DFT results

Formula  Space group  Method  Remark  Largest local moment [μB]  Saturation magnetization [T]  abs((N_↑ − N_↓)/(N_↑ + N_↓)) at EF [%]  Ferromagnetic stabilization energy relative to the lowest competing magnetic order [meV per magnetic atom]
Y5Ru3  P6_3/mcm, No. 193  r2SCAN meta-GGA  the magnetic order is undecided  0.06  0.02  8  1
Ba4Ti2Nb10O17F2  I4/mmm, No. 139  r2SCAN meta-GGA  -  0.35  0.00  0.00  -17.9